Calculated properties

V$_{5}$SiC$_{2}$ (#63) by r2SCAN => shear modulus 143 GPa, Young's modulus 355 GPa
SrAg2MnV2O8 (C2/c) by r2SCAN+U => shear modulus 22 GPa, Young's modulus 58 GPa
GeAs$_{2}$Te$_{4}$ (#166) by r2SCAN => shear modulus 17.9 GPa, Young's modulus 43.9 GPa
LiCaCoF$_{6}$ (#163) by r2SCAN => shear modulus 36 GPa, Young's modulus 93 GPa